Computed values

amorphous InGaZnO₄ (a-InGaZnO₄), O atom (bonded to 4 In; 3.28 Å from the defect) at an O vacancy (charge +2; the missing O was bonded to 1 In, 1 Ga and 2 Zn; nearest metals Zn at 2.2 Å, Zn at 2.4 Å, In at 2.4 Å, Ga at 3.0 Å and In at 3.6 Å)
functional: HSE06 on r2SCAN geometries
remark: such values missed their lab check; a learned potential made the glass; includes a lasting rearrangement of the glass
quadrupole coupling C_Q of ¹⁷O: -2.61 MHz